RPBE ΔSCF on r2SCAN+rVV10 geometries gives a Mo atom (in Cl3MoO; bonded to O and 3 Cl, and to O and Ru of the surface) of reacted MoOCl4 (split into Cl3MoO (on O and Ru) and Cl (on Ru)) on (0001) face of ruthenium with 25% of its hcp hollows filled by oxygen in a 2×2 superstructure (coverage 0.99 × 10¹⁴ cm⁻²) (remark: its lab check passed, but had no case like this; its calibration, in a metal, may not carry over; other products may be lower; less sure for a transition metal in a compound) a Mo 3d5/2 binding energy (referenced to the Fermi level, calibrated to one measured line) of 229.21 eV.

r2SCAN predicts that off-center H on Si's site in TiSi2 (Cmcm) (the 4c Si site whose nearest neighbor is Si at 2.38 Å) (remark: not checked against measurements) has a formation energy relative to the most stable H site in the extreme Ti-rich limit, where a native defect has zero formation energy of 0.00 eV, a formation energy relative to the most stable H site in the extreme Si-rich limit, where a native defect has zero formation energy of 0.58 eV and a formation energy above that of the most favorable H site, for chemical potentials at the middle of their allowed range of 0.00 eV.

RPBE predicts that a single Cu adatom on Mo(110) covered by one pseudomorphic Ta layer (remark: not checked against measurements; the added element's arrangement is assumed) has a minimum activation energy for surface diffusion by hopping of 0.245 eV.

r2SCAN-D4//ωB97X-D3(BJ) gives the gas-phase ion-pair formation e⁻ + SiI(OMe) → SiI⁺ + OCH3⁻ + e⁻ (remark: not checked against measurements) a thermodynamic energy threshold E_thr at 0 K of 10.37 eV.

LDA predicts that polar orthorhombic (Pca21) Hf0.5Zr0.5O2 with La on 6.25% of the cation sites and F on 3.12% of the anion sites (stress-free, one quasi-random Hf15Zr15La2O62F2 cell) (remark: not checked against measurements) has a Hill average of the bulk modulus, K_H of 222 GPa and a G_VRH of 104 GPa.

optB88-vdW//r2SCAN+rVV10 predicts that the reaction [C4H9O3P]H* + Ru(EtCp)2 → [C4H9O3P]Ru(EtCp)* + EtCpH (Ru(EtCp)2 = bis(ethylcyclopentadienyl)ruthenium) at a full inhibitor layer of butylphosphonic acid (bound by BuPO3H2 + OH* → PC4H10O3* + H2O; 5.6 per nm²) on Cu2O(100) with 5.6 bridging OH per nm² (a model of copper's native oxide) (1.43 nm² cell) (remark: not checked against measurements; a surface atom is drawn up, over an unknown barrier; from a constrained structure, not a true saddle) has an E_TS − E(separated reactants) of 7.75 eV.

HSE06+D3(BJ)//r2SCAN+rVV10 predicts that Ta_2 on clean GaAs(110) (minimum-energy geometry found, adsorbate–surface reaction allowed) (remark: the same calculation in r2SCAN+rVV10 missed its lab check; may include a change of the surface itself; it reacts with the surface, and a lower structure may well be missing) has an energy gain per atom on clustering of isolated adatoms (positive if clustering is favourable) of 0.91 eV and an energy released per atom on forming the adsorbed cluster from free gas-phase atoms (positive if exothermic) of 6.15 eV.

RPBE//r2SCAN+rVV10 gives the reaction N-H* + SiH2Cl2 → N-SiHCl2* + H2 (first ligand exchange) on β-Si3N4(0001) with 6.0 NH2 and 6.0 NH per nm² (1.50 nm² cell) (remark: not checked against measurements; other bonds change too) a final-state energy with the by-product desorbed, referenced to the isolated reactants of -0.35 eV, an energy of the adsorbed products relative to the separated reactants, prior to desorption of -0.33 eV and a desorption energy of the gaseous byproduct of -0.02 eV.

transition-state theory on rev-vdW-DF2//r2SCAN+rVV10 gives the reaction O-H* + hexyne → O-(hexyne·H)* (hexyne = 3-hexyne) on native oxide of Co metal (wurtzite CoO(0001) model, 5.7 bridging OH groups per nm²) (A = 1.40 nm², P = 10 Pa) (remark: this method missed its lab check on sticking probabilities; a lower path may exist; this method nearly closes the oxide's gap) a log10 of the net rate per site in s⁻¹ at 150 °C, ignoring competing reactions of 1.3, a log10 of the net rate per site in s⁻¹ at 250 °C, ignoring competing reactions of 0.7, a log10 of the net rate per site in s⁻¹ at 350 °C, ignoring competing reactions of -0.3 and a log10 of the net rate per site in s⁻¹ at 450 °C, ignoring competing reactions of -2.1.

r2SCAN+rVV10 predicts that AlMe2Cl adsorbed on bare anatase TiO2(101) (associative (non-dissociative) adsorption at 0.86 nm⁻²) has an E_def,surf of 0.71 eV, an adsorbate distortion energy of 0.74 eV, an adsorbate-surface interaction energy relative to the deformed fragments of -3.57 eV and a nonlocal vdW term of the adsorption energy of -0.40 eV.

rev-vdW-DF2//r2SCAN+rVV10 gives the etch step (*Ge)GeCl3 → *GeCl + GeCl2(g) (GeCl2 leaving; once the site has reacted with 2 HCl) on Cl-terminated Ge(100)-(2×1), one Cl per dimer atom (1.28 nm^2 surface supercell) (remark: not checked against measurements; includes the strain of a crowded layer) a reaction energy excluding product desorption of -0.08 eV.

B3LYP-D4/C-PCM with no outer waters predicts that the [Ni(C6H4O2)(OH)(H2O)3]⁻ anion in water (octahedral, triplet, ligand bound by 2 phenolic O; ligand, in any protonation state: catecholate) has a highest normal-mode frequency (harmonic) of 3834 cm⁻¹.

r2SCAN predicts that the Mo vacancy on Mo/Si-terminated A15 Mo3Si(211) (ideal cut, lowest-energy termination) (remark: not checked against measurements; this ideal face wouldn't be stable in equilibrium) has a Vineyard attempt frequency across [01-1] of 53 THz and a modulus of the imaginary normal-mode frequency at the saddle-point configuration, across [01-1] of 1.7 THz.

ωB97M-V//r2SCAN+rVV10 predicts that the reaction [C4H10O3P]H* + MoO2Cl2 → [C4H10O3P]MoO2Cl* + HCl at a full inhibitor layer of butylphosphonic acid (bound by BuPO3H2 + OH* → PC4H10O3* + H2O; 4.5 per nm²) on hydroxylated monoclinic ZrO2(-111) facet bearing 4.5 bridging OH groups per square nanometer (simulation cell cross-section 1.33 nm²) (remark: not checked against measurements; an unconfirmed saddle; the reference layer relaxed to a lower form) has an E_TS − E(separated reactants) of 0.22 eV and a reaction barrier from the adsorbed state of 0.78 eV.

r2SCAN gives rhodium in place of aluminum at an asymmetric 52.2° Σ75 (3 -4 0)/(2 -11 10) grain boundary in RhAl with the CsCl structure (most stable configuration found, antisite areal density 6.01 nm⁻²) (remark: not checked against measurements; a lower structure may exist) a per-antisite average segregation energy relative to a bulk RhAl substitutional site (negative values favour segregation) of -0.93 eV.

ωB97M-V//ωB97X-D3(BJ) gives the gas-phase oxidative addition IrCp(CO) + SiH2Cl2 → Ir(SiH2Cl)CpCl(CO) (remark: this method missed its lab check on transition metals' reaction enthalpies; strong spin-orbit coupling is left out) a ΔH_r(T = 298 K) of -217.2 kJ mol⁻¹, a ΔG_rxn (100 °C, 1 bar) of -147.0 kJ mol⁻¹, a ΔG_rxn (200 °C, 1 bar) of -127.4 kJ mol⁻¹, a ΔG_rxn (300 °C, 1 bar) of -107.9 kJ mol⁻¹ and a ΔG_rxn (400 °C, 1 bar) of -88.5 kJ mol⁻¹.

r2SCAN+rVV10//rev-vdW-DF2 gives gaseous AlC6H16NO in the saturated vapor over solid Al2(dmae)2(Me)4 (molecular crystal, space group Pccn, 4 formula units per primitive cell, hypothetical packing copied from the In analogue) (remark: the same calculation in rev-vdW-DF2 missed its lab check on differences between like compounds; melting and decomposition are ignored) a mole fraction x at the 1 Torr vapor-pressure temperature of 0.0029.

r2SCAN+rVV10 predicts that an O atom (in C7H5CoO2; bonded to C) of reacted CoCp(CO)2 (inserted into a surface Si-O bond) on dried amorphous SiO2, with strained, exposed Si and 1.4 free OH per nm² (coverage 0.69 per nm²) (remark: one small patch, and a learned potential made the glass; the surface is metastable, as it has a lower form; other products may be lower) has a bond distance R(O–C) of 1.21 angstrom and a vertical position with respect to the top non-H surface atom prior to adsorption of -0.6 angstrom.

rev-vdW-DF2 gives the band of the bend of OH bonded to Hf (3 modes per cell) on HfO2(-111) (monoclinic, hydroxylated, terminal OH 2.3/nm², bridging OH 2.3/nm², H2O 2.3/nm²) (supercell cross-section 1.3 nm²) (remark: such values missed their lab check in r2SCAN+rVV10) an intensity-weighted centroid of the harmonic frequencies of 701 cm⁻¹.

ωB97X-D3(BJ) predicts that the transition state of the gas-phase silylation SiH3N(CH3)2 + SiH4 → Si2H6 + HN(CH3)2 (singlet path) has a length of the breaking Si–N bond of 1.85 angstrom, a Si-N Mayer bond order (breaking bond) of 0.76, a length of the breaking H–Si bond of 2.16 angstrom, a H-Si Mayer bond order (breaking bond) of 0.40, a forming Si–Si bond length of 3.08 angstrom and a Mayer bond-order index for the developing Si-Si bond of 0.34.

r2SCAN gives an O atom (bonded to 1 In, 1 Ga and 1 Zn; 3.94 Å from the defect) at an O vacancy holding two H (charge +2; as one H on metal and a hydroxyl; the missing O was bonded to 2 In, 1 Ga and 1 Zn; nearest metals Zn at 2.0 Å, Ga at 2.1 Å, In at 2.5 Å, In at 2.9 Å and Ga at 3.2 Å) in amorphous InGaZnO_x (In/Ga/Zn molar ratio 1/2/1) (remark: such values missed their lab check; a learned potential made the glass) a ¹⁷O quadrupole coupling C_Q (eQV_zz/h) of 4.67 MHz and a quadrupolar asymmetry of 0.65.

LAK on r2SCAN geometries predicts that 3C-SiC (F-43m) with B on 3.7% of the Si sites (1.8×10²¹ cm⁻³) (periodic array of neutral dopants, at the undoped r2SCAN lattice, no spin-orbit coupling) (remark: the same calculation in HSE06 missed its lab check) has a computed Δ(E_C − E_V) of the pristine host with the same density p of jellium-compensated holes of 0.049 eV, a conductivity effective mass of the undoped host with an equal hole concentration in jellium of 0.718 m_e and an unscreened plasma energy E_p of the host crystal with the same hole density compensated by jellium instead of dopant ions of 1.85 eV.

HSE06 predicts that substitutional Pt on the Ga site (Pt_Ga) in alpha-gallium(III) nitride (charge 0, spin 3/2, about C3v symmetry, nucleus: Pt with 4 N at 2.09 to 2.10 Å, part of the defect and with the most spin) has a net spin within the atom's Voronoi cell of 1.558 electrons, a s-projected spin magnetization within the atom's PAW sphere of -0.005 electrons, a p contribution to the site's PAW-sphere spin magnetisation of 0.052 electrons and a d-projected spin magnetization within the atom's PAW sphere of 1.286 electrons.

PBEsol gives yttrium-doped HfO2, monoclinic P21/c polymorph, 6.25% cation-site substitution, 1.56% of O sites vacant as compensation (in-plane lattice fixed to the polar phase's (111) plane at +2% biaxial strain, most stable orientation of this phase, one Hf30Y2O63 special quasirandom structure) (remark: not checked against measurements) a shortest pseudocubic lattice parameter of 4.951 angstrom, an intermediate pseudo-cubic cell parameter of 5.114 angstrom and a maximum pseudocubic lattice parameter of 5.313 angstrom.

HSE06 predicts that wurtzite AlN with Be on 12.5% of the cation sites and Ti on 12.5% of the cation sites (stress-free, one quasi-random Al36Be6Ti6N48 cell) (remark: not checked against measurements) has a cell length a of 3.110 angstrom and a c-axis length of 4.888 angstrom.

HSE06 ΔSCF predicts that an As atom (bonded to 2 Ga at 2.40 to 2.50 Å and 2 In at 2.64 to 2.72 Å; 3.2 Å from the defect's centre; 4.0 Å into the In0.5Ga0.5As from the interface) at O on As's site with added H (charge +2; 3.0 Å into the In0.5Ga0.5As from the interface) in a stack of Al2O3 on In0.5Ga0.5As(001) with As termination (remark: atoms' shifts narrowly missed their lab check; one small model of the interface; the alloy is an ordered stand-in) has an As 3d XPS chemical shift relative to the average binding energy inside defect-free In0.5Ga0.5As of 0.56 eV.

harmonic transition-state theory on r2SCAN+rVV10//rev-vdW-DF2 predicts that splitting of SiHOC(CH3)(CHC(CH3)(O))* on Rh(111) into co-product adsorbates acetylacetonate (acac*) and SiH* (acac: acetylacetonate) (remark: the same calculation in rev-vdW-DF2 missed its lab check on barriers; the saddle has no imaginary mode on a rigid slab; the slab's lower magnetic state isn't used) has a log10 k_f(200 °C) in s⁻¹ of 5.0, a log10 k_f(300 °C) in s⁻¹ of 6.3, a log10 k_f(400 °C) in s⁻¹ of 7.3 and a log10(k_rev/s⁻¹) at 300 °C, per site at unit coverages of 8.7.

harmonic transition-state theory on rev-vdW-DF2 predicts that the elementary step SiClI3* → SiClI2* + I* on Si-terminated MoSi2(10-11) (hexagonal phase) (remark: this method missed its lab check on barriers; the surface itself rearranges; the saddle has no imaginary mode on a rigid slab) has a log10(k_rev/s⁻¹) at 300 °C, per site at unit coverages of -2.3.

r2SCAN gives an In atom (bonded to 6 O; 3.96 Å from the defect) at interstitial H (charge -1; as a hydroxyl; nearest metals Ga at 2.3 Å, In at 2.8 Å, In at 2.9 Å, In at 3.2 Å and In at 3.3 Å) in amorphous InGaZnO4 (remark: such values missed their lab check, which had only other elements; a learned potential made the glass; it may ionize in a larger cell; metals trap two of the electrons, and in HSE06 such forms are almost never as stable as charge +1) an indium-115 quadrupolar coupling C_Q of 133 MHz and a quadrupolar asymmetry of 0.47.

r2SCAN gives interstitial H in the Σ9 (221)[1-10] symmetric tilt GB of CsCl-structure NiAl (preferred interstitial site, areal solute density 1/0.74 nm⁻²) (remark: not checked against measurements) a ΔE for moving the solute from an interstitial site in bulk NiAl to the segregation site (negative = downhill) of -0.57 eV.

HSE06 gives H-decorated In vacancy near the interface of amorphous HfO2 on amorphous In2O3 (3.0 Å into the a-In2O3 from interface 1) (remark: one site in one model; includes a wider rearrangement of the stack; not checked against measurements) an E_bind of H (isolated-atom reference, positive = stable against loss of the atom), E_F at the amorphous In2O3 CBM of 6.27 eV.

r2SCAN-D4/SMD//B3LYP-D4 predicts that the aqueous-phase conversion of H3PO4 and Zr(OH)3(NHZr(OH)3) to Zr(OH)3(OP(O)(OH)2) and Zr(OH)3(NH2) (solutes in molecular (undissociated) form, 1 M in pure water, implicit solvation only) (remark: checked against only a few measurements) has a reaction Gibbs energy Δ_rG at 25 °C of -96.7 kJ mol⁻¹.